{"formula": "monoclinic ordered Al₀.₂₅In₀.₂₅Ga₀.₅Sb₀.₅As₀.₅", "sg": "No. 6", "xc": "revPBE+D3(BJ)", "atomic volume [Å³ per atom]": 26.8}
{"formula": "rhombohedral InSbSe₃", "sg": "No. 160", "xc": "PBE+D3(BJ)", "atomic volume [Å³ per atom]": 25.6}